Simulation summary

Compound; Case; Method; Remark; Result
oxygen vacancy (V_O) close to the interface between amorphous Al2O3 and amorphous In3GaZn2O8; site in the amorphous Al2O3 film, 3.2 Å off interface 1, CN = 3 (Al); HSE; "one site in one model; one charge is only metastable; this method missed its lab check; includes rebonding"; "vertical level above valence band of amorphous In3GaZn2O8 (charge 0 to +1) 0.93 eV; relaxation energy after the vertical transition (charge 0 to +1) 1.76 eV; mass-weighted displacement ΔQ between the charge states (+1/0) 4.6 amu^½ Å"
an O vacancy near the interface of amorphous HfO2 on amorphous In3GaZn2O8; 0.4 Å into the amorphous HfO2 from interface 1, at a site bonded to 2 Hf + 1 In + 1 Zn; HSE; "one site in one model; one charge is only metastable; includes a wider rearrangement of the stack; not converged with the cell's size; a lower structure may be missing; this method missed its lab check; includes rebonding"; "vertical level above valence band of amorphous In3GaZn2O8 (charge +1 to +2) 0.63 eV; relaxation energy after the vertical transition (charge +1 to +2) 1.88 eV; mass-weighted displacement ΔQ between the charge states (+2/+1) 29.0 amu^½ Å"